DFT results

## Ce-doped m-Hf0.5Zr0.5O2 (P21/c), 6.25 cat% Ce, lattice-matched to the polar phase's (001) plane under +3% biaxial strain, own minimum-energy orientation, cation disorder from a single Hf15Zr15Ce2O64 SQS
r²SCAN+rVV10 results
mean in-plane stress (positive if tensile): 3.9 GPa